Simulation summary

Q: What does DFT-r2SCAN give for an O atom (bonded to 2 In and 1 Ga at 1.81 to 2.18 Å) in low-density amorphous InGaZnO4 (5.24 g/cm³) (melt-quench model no. 4, without defects) (remark: such values missed their lab check; a learned potential made the glass)?
A: The oxygen-17 quadrupolar coupling C_Q is 3.78 MHz and the η_Q is 0.47.